Computed values

bare cubic TaN(100), distorted, surface Ta atom (bonded to 5 N, and to C of the adsorbate; 0.3 Å below the adsorbate-free surface's top heavy atom; one of 2 alike) beside intact adsorbed Mo(CO)6, coverage 0.65 per nm² by PBEsol ΔSCF on r2SCAN+rVV10 geometries (remark: its lab check passed, but had no case like this; the thin slab distorts; the surface is metastable, as it has a lower form; the slab is probably too thin, so it may be 0.4 eV off; its calibration, in a metal, may not carry over) -> Ta 4f7/2 core-electron binding energy (CEBE) from EF on a scale anchored to one measured line 23.35 eV